First-principles data

Calculations on AlGaNP in P3m1, #156 with HSE yield a V/N of 15.4 Å³ per atom.

Calculations on In3Ga2As5 in R3m (-1.5% biaxial strain in the (0001) plane) with N12 yield a strain energy of 5.028 meV atom⁻¹ and an avg. in-plane stress (+ = tension) of -2.007 GPa.